First-principles data

Ta12W4InSe7 (space group P4mm, No. 99), (001)-oriented surface / r2SCAN+rVV10 / specific surface energy: 0.39 J/m2
HoAl3 (space group P6_3/mmc, No. 194), (10-11)-oriented surface / r²SCAN / specific surface energy: 1.42 J/m2